{"formula": "GaP (F-43m) with C on 6.25% of the P sites (1.5×10²¹ cm⁻³)", "case": "periodic array of neutral dopants, at the undoped r2SCAN lattice, no spin-orbit coupling", "xc": "HSE06 on r²SCAN geometries", "remark": "not checked against measurements", "depth of EF below the valence-band edge for rigid undoped-host bands with the same hole count [eV]": 0.341, "Fermi-level DOS of the undoped crystal in the rigid-band approximation (RBA) at the same hole density p [per eV per cm³]": 7.1e+21}